DFT (LDA) predicts that a neutral Ge vacancy in α-quartz GeO2 (P3121) (27-atom cell, Ge-rich) (remark: doubtful: it includes the strain energy of another functional's geometry) has a defect formation enthalpy ΔH_f of 11.88 eV.
DFT-PBEsol gives the strontium selenide SrSe (I4/mmm) (with +3% equibiaxial strain applied parallel to (001)) a lattice parameter a of 4.512 Å and a lattice parameter c of 6.152 Å.